First-principles data

- Na2MgSn [P63/mmc], +1.5% biaxial strain in the (0001) plane: GGA-PBEsol strain normal to the (0001) plane -0.453 %
- trigonal Hf3 S2 Se3 Te1 [P3m1], +1.2% biaxial strain in the (0001) plane: r²SCAN+D3(BJ) strain normal to the (0001) plane -0.543 %